First-principles data

crystal; symmetry; system; functional; remark; result
InSbY3Al3N8; Pm; -; DFT (PBE); -; "density 5.051 g/cm^3; mean nearest-neighbor separation 2.005 Å; unit cell dimension a 6.167 Å; unit cell dimension b 3.384 Å; lattice constant c 10.97 Å; interaxial angle β in the conventional cell 90.39 °"
indium arsenide (InAs); -; -; WC; doubtful; max. Γ phonon freq. (computed cell) 214.5 cm^-1
SnGe3; P3m1, no. 156; (11-20) surface, 4.2 Å thick hydrogen-passivated film; DFT (r2SCAN); -; CBM depth below vacuum 2.68 eV
SnSiGe2; P-4m2, no. 115; substitutional In on the Sn site, on 1 of 8 sublattice sites; PET-MAD-S 1.6 (machine-learned potential); -; substitution energy 0.02 eV